* rhombohedral lithium metaniobate (space group #161), Ca_Nb: DFT-r2SCAN r_min(Ca–O), charge state q = +1 2.20 Å, Δr(Ca) from the lattice site, q = +1 0.15 Å, r_min(Ca–O), charge state q = -3 2.19 Å, Δr(Ca) from the lattice site, q = -3 0.02 Å